compound	system	theory	remark	change in vacuum level on surface modification, aligned to the potential in the slab interior [eV]
Si0.5Ge0.5(100)-(2×1), with one H on each dimer atom, after replacing 1.6 H per nm² by Cl	1.23 nm² surface cell	r2SCAN+rVV10	one random arrangement of the alloy; this method missed its lab check on level shifts	0.36